Computed values

Task: estimate the r2SCAN meta-GGA result for Bi6O8S (No. 148).
Answer: total (electronic + ionic) dielectric constant 32.6

Task: estimate the r²SCAN+D3(BJ)-ATM result for B2GaInN4 (No. 38).
Answer: total (electronic + ionic) dielectric constant 17.2

Task: estimate the r2SCAN meta-GGA result for PbZn2SeTe2 (Cm) (on the lattice of PbCd2SeTe2).
Answer: total (electronic + ionic) dielectric constant 14.6

Q: What does GGA-PBEsol give for BrCaO6Tl (No. 149) (constrained to the CaTlO6I lattice) (remark: doubtful)?
A: The total (electronic + ionic) dielectric constant is 18.3.

Task: estimate the GGA-PBEsol result for C2GeMg3N6 (No. 12) (remark: doubtful: it relaxed to a cell whose proportions differ from the given one's by over 8%).
Answer: total (electronic + ionic) dielectric constant 13.9

Task: estimate the r2SCAN meta-GGA result for Ba2O3Sr (No. 63).
Answer: total (electronic + ionic) dielectric constant 19.7

Task: estimate the GGA-PBEsol result for C7Si4Ti3 (No. 160) ((10-10)-plane biaxial strain: -1%) (remark: doubtful).
Answer: total (electronic + ionic) dielectric constant 19.2

Q: What does r²SCAN+D4 give for KNa2H3 (Immm)?
A: The total (electronic + ionic) dielectric constant is 11.0.